First-principles data

compound & space group & method & remark & result \\
\hline
La$_2$Co$_2$AlSi & P4mm & r2SCAN meta-GGA & - & lowest optical phonon at the zone centre (negative if imaginary) 91.59 cm⁻¹ \\
HfMo$_2$NbN$_4$ & Pmm2 & GGA-PBEsol & - & lowest optical phonon at the zone centre (negative if imaginary) 143.7 cm⁻¹; electron-phonon coupling constant λ 0.437; electrons' mean free path at 300 K 4.566 nm \\
CaIn$_2$TiO$_6$ & R3 & MACE-MPA-0+D3(BJ) (machine-learned potential) & without LO-TO splitting & highest zone-center phonon 625 cm-1 \\
ZnGaPO & Pca2$_1$ & AK13 & - & hole mass (harmonic mean over directions) 1.557 m_e \\